First-principles data

With HSE06, we obtain for C8H7N3O3S in P-1 a calculated band gap of 4.07 eV. Calculations on K₃(B₁₂H₁₂)Cl in R-3m with r2SCAN yield a main component V_zz of the EFG tensor at K of -1.14 ×10²¹ V/m², a (V_xx − V_yy)/V_zz at the K site of 0.19, a size of the K NMR quadrupolar coupling C_Q of 1.66 MHz, a maximum potassium nuclear quadrupole resonance (NQR) frequency of 0.833 MHz, a main component V_zz of the EFG tensor at Cl of -0.70 ×10²¹ V/m² and a (V_xx − V_yy)/V_zz at the Cl site of 0.00. Calculations on C₅H₉NO₂PbS in P2₁ with r2SCAN+rVV10 yield an electron effective mass m* (in-plane) of 1.2 m₀, a m*_DOS (electrons) of 1.9 m₀, an effective density of states at the conduction band edge at 300 K of 6.4e+19 per cm³, an energy separation to the next conduction band of 0.35 eV, a m_h of 1.6 m₀ and an in-plane hole effective mass of 1.1 m₀. Calculations on RbU2O5F in P4/mmm with r2SCAN+U yield an enthalpy of formation of -3.33 eV atom⁻¹. Calculations on Y₂Rh₃PtGa₄ in P-4m2 with r2SCAN yield a Ga 4s PDOS per atom integrated over occupied states of 1.1, a gallium 4s band centre (filled states only, Fermi level at zero) of -7.17 eV, a Ga 4p PDOS per atom integrated over occupied states of 2.2 and a gallium 4p band centre (filled states only, Fermi level at zero) of -3.35 eV. Calculations on Ca5Pt3 in P63/mcm with r2SCAN yield an unscreened Drude plasma energy of 2.81 eV, a lowest principal unscreened plasma frequency of 1.92 eV, an energy of the lowest plasmon mode of 5.53 eV, a plasmonic FOM (−Re ε/Im ε) at 633 nm of 0.56, a solar absorptivity of the opaque material of 43 % and a daylight transmittance of a 10 nm film of 43 %. Calculations on Np-237 Mossbauer data on Tl₂PbNpCl₈ in P2/m with r2SCAN yield a Np isomer shift δ (vs. NpAl₂) of -4 mm/s. With HSE06, we obtain for SrNiC₂ in Amm2 a calculated band gap of 0.61 eV. Calculations on BiRuO₄ in P2₁/c with HSE06 yield a calculated lowest direct bandgap of 1.45 eV. With r2SCAN, we obtain for Ba₃Pt₃Zn₈ in Immm an ε_1 at 633 nm of -5.8 and an imaginary dielectric function ε_2(633 nm) of 13. With r2SCAN, we obtain for BaSr₂CaRh in P4/mmm a size of the Sr NMR quadrupolar coupling C_Q of 59.2 MHz, a maximum strontium nuclear quadrupole resonance (NQR) frequency of 9.86 MHz, a main component V_zz of the EFG tensor at Ca of -3.90 ×10²¹ V/m², a (V_xx − V_yy)/V_zz at the Ca site of 0.00, a size of the Ca NMR quadrupolar coupling C_Q of 3.85 MHz and a maximum calcium nuclear quadrupole resonance (NQR) frequency of 0.824 MHz. With r2SCAN+U+rVV10, we obtain for Tl2AgMoCl6 in R-3m a mean Bader effective charge Q_B of Tl of 0.80 e, a mean Bader effective charge Q_B of Ag of 0.65 e, a mean Bader effective charge Q_B of Mo of 1.72 e and a mean Bader effective charge Q_B of Cl of -0.66 e. With r2SCAN, we obtain for BaRu(AsO₄)₂ in P-3 a main component V_zz of the EFG tensor at Ba of 9.44 ×10²¹ V/m², a (V_xx − V_yy)/V_zz at the Ba site of 0.10, a size of the Ba NMR quadrupolar coupling C_Q of 53.9 MHz, a maximum barium nuclear quadrupole resonance (NQR) frequency of 27.0 MHz, a main component V_zz of the EFG tensor at Ru of 19.2 ×10²¹ V/m² and a (V_xx − V_yy)/V_zz at the Ru site of 0.48. Calculations on Ta6O in C2/m with r2SCAN yield a mean Bader effective charge Q_B of Ta of 0.24 e and a mean Bader effective charge Q_B of O of -1.43 e. With r2SCAN+U, we obtain for Ra₂YbWO₆ in Fm-3m a d_NN(W–O) of 1.96 angstrom, a d_NN(Yb–O) of 2.28 angstrom and a d_NN(Ra–O) of 3.00 angstrom. Calculations on Sn-119 Mossbauer data on Cr₂SnTeO₈ in Cmmm with r2SCAN yield a Sn IS vs. CaSnO₃ or SnO₂ of 0.15 mm/s, a tin quadrupole splitting Δ of -1.40 mm/s, a main component V_zz of the EFG tensor at Sn of 14.7 ×10²¹ V/m² and a (V_xx − V_yy)/V_zz at the Sn site of 0.97. Calculations on NiPt₆Cu in C2/m with r2SCAN yield a worst-axis ρ_0λ of 11.1 ×10⁻¹⁶ Ω m² and a spin polarization of the current of 32 %. With r2SCAN, we obtain for CaAu₄Ge₂ in C2/m an average atomic basin volume of calcium from Bader analysis of 13.8 Å3, an average atomic basin volume of gold from Bader analysis of 24.0 Å3 and an average atomic basin volume of germanium from Bader analysis of 17.2 Å3. With r2SCAN, we obtain for Zr₂CuGa₂ in C2/m a mean atomic volume of 17.5 Å³ per atom. With r2SCAN, we obtain for Y₃PtAu₂In₃ in P-62m a shear modulus G of 47.5 GPa, a Young's modulus (Y) of 123 GPa, a transverse contraction ratio of 0.29, a density of 9.88 g/cc, a bulk modulus −V(∂P/∂V) of 99.2 GPa and a universal anisotropy index A^U of 0.64. Calculations on CsAl₃(Se₂O₅)₃(SeO₃)₂ in P-62c with r2SCAN yield a d_NN(Se–O) of 1.67 angstrom, a d_NN(Al–O) of 1.87 angstrom and a d_NN(Cs–O) of 3.20 angstrom. With r2SCAN+SOC, we obtain for alpha-lithium uranyl phosphate a r2SCAN-calculated gap including spin-orbit effects of 2.26 eV. Calculations on TaVMn2Fe2Ge2 in P-4m2 with r2SCAN yield a mean atomic volume of 13.7 Å³ per atom. With r2SCAN+U, we obtain for Cu₃GeCl₂F₆ in C2/m a worst-axis ρ_0λ of 357 ×10⁻¹⁶ Ω m² and a spin polarization of the current of -100 %. Calculations on cubic Pu₃Ga with r2SCAN yield a reflectivity at 450 nm of 59 %, a reflectivity at 550 nm of 60 %, a reflectivity at 633 nm of 63 % and a reflectivity at 650 nm of 63 %. With r2SCAN+U, we obtain for quadruple perovskite LaCu₃Fe₄O₁₂ a Fe 3d PDOS per atom integrated over occupied states of 5.6, a band center ε_3d − E_VBM of occupied Fe states of -5.58 eV, an O 2p PDOS per atom integrated over occupied states of 5.0 and a band center ε_2p − E_VBM of occupied O states of -2.93 eV. With r2SCAN, we obtain for La₄O₄S₃ in Amm2 an average atomic basin volume of lanthanum from Bader analysis of 19.7 Å3, an average atomic basin volume of oxygen from Bader analysis of 14.4 Å3 and an average atomic basin volume of sulfur from Bader analysis of 28.2 Å3. Calculations on BaMgIr in P4/nmm with r2SCAN yield an average atomic basin volume of barium from Bader analysis of 28.8 Å3, an average atomic basin volume of magnesium from Bader analysis of 6.5 Å3 and an average atomic basin volume of iridium from Bader analysis of 40.7 Å3. With r2SCAN, we obtain for Sr₂Mn₂O₄Se in Pnma a splitting between the top valence band and the next same-spin band of 0.22 eV. Calculations on Mg₂ZrIr in F-43m with r2SCAN yield a volume-specific absorption cross-section σ_abs/V of a small sphere in H₂O (400–700 nm) of 9.6 μm²/μm³ and a volume-specific absorption cross-section σ_abs/V of a small sphere in H₂O (700–1350 nm) of 4.5 μm²/μm³. With r2SCAN, we obtain for Ce3Cd2As6 in P-1 an enthalpy of formation of -1.02 eV atom⁻¹. With r2SCAN, we obtain for Ca₄CuAuN₂ in Amm2 an enthalpy of formation of -0.75 eV atom⁻¹.